DFT results

* bare cubic TaN(100), distorted, surface Ta atom (bonded to 5 N, and to Cl of the adsorbate; 0.5 Å below the adsorbate-free surface's top heavy atom; one of 3 alike) beside reacted GaCl3 (split into Cl2Ga (on Ta) and Cl (on Ta)), coverage 0.65 per nm²: PBEsol ΔSCF on r2SCAN+rVV10 geometries (remark: its lab check passed, but had no case like this; the thin slab distorts; the surface is metastable, as it has a lower form; the slab is probably too thin, so it may be 0.4 eV off; its calibration, in a metal, may not carry over; other products may be lower) Ta 4f7/2 core-level binding energy relative to E$_F$ (calibrated against one experimental peak) 23.85 eV